First-principles data

DFT (PBEsol) gives the (110) surface of CoNiCu3 (I4mm) (5.3 Å film) a surface formation energy of 2.3 J/m^2.
MACE-MPA-0 (machine-learned potential) predicts that the (11-20) PrAlH6 surface (R-3m, rhombohedral) (thickness t = 12.6 Å) has a surface formation energy of 0.4 J/m^2.
HSE12s predicts that the (110) TiNbV surface (P4/nmm, tetragonal) (thickness t = 6.7 Å) (remark: doubtful: it includes the strain energy of another functional's geometry) has a surface formation energy of 2.3 J/m^2.
r2SCAN meta-GGA predicts that the (010) facet of strontium disulfide (SrS2) (C2/c, monoclinic) (thickness t = 11.2 Å) has a surface formation energy of 0.8 J/m^2.
HSE06 hybrid DFT gives the (100) ordered PbSe0.5Te0.5 surface (I4_1/amd, tetragonal) (thickness t = 15.7 Å) (remark: doubtful) a surface formation energy of 0.1 J/m^2.
r2SCAN meta-GGA gives the (110) double perovskite CaHe2ZrF6 surface (thickness t = 12.1 Å) a surface formation energy of 0.6 J/m^2.
vdW-DF predicts that the (110) TiFe2Rh surface (F-43m, cubic) (thickness t = 6.2 Å) (remark: doubtful: it includes the strain energy of another functional's geometry) has a surface formation energy of 2.1 J/m^2.
HSE06 hybrid DFT predicts that the (11-20) surface of Hf2ZrTiN4 (R-3m) (6.3 Å film) (remark: doubtful: it includes the strain energy of another functional's geometry) has a surface formation energy of 2.9 J/m^2.
HSE06 hybrid DFT gives the (110) surface of TiRuO3 (P21/m) (10.8 Å film) a surface formation energy of 1.2 J/m^2.
r2SCAN meta-GGA gives the (100) Sr2Au2Al surface (Fdd2, orthorhombic) (thickness t = 5.4 Å) a surface formation energy of 0.7 J/m^2.
r2SCAN meta-GGA predicts that the (010) CaLa2ZrO6 surface (P2_1/c, monoclinic) (thickness t = 9.0 Å) has a surface formation energy of 1.1 J/m^2.
r2SCAN meta-GGA predicts that the (001) Hf6CuZn5 surface (Immm, orthorhombic) (thickness t = 6.9 Å) has a surface formation energy of 1.9 J/m^2.
WC predicts that the (110) Ca3Au4Ge2 surface (C2/m, monoclinic) (thickness t = 8.2 Å) (remark: doubtful: it includes the strain energy of another functional's geometry) has a surface formation energy of 1.0 J/m^2.
DFT (PBEsol) gives the (001) surface of Mn5Fe2 (C2/c) (12.5 Å film) (remark: doubtful) a surface formation energy of 3.7 J/m^2.
DFT (PBEsol) gives the (001) surface of NiZnAs (P4/nmm) (16.6 Å film) a surface formation energy of 1.0 J/m^2.
DFT (PBEsol) gives the (010) facet of gallium tantalate (GaTaO4) (Pna2_1, orthorhombic) (thickness t = 13.9 Å) a surface formation energy of 1.7 J/m^2.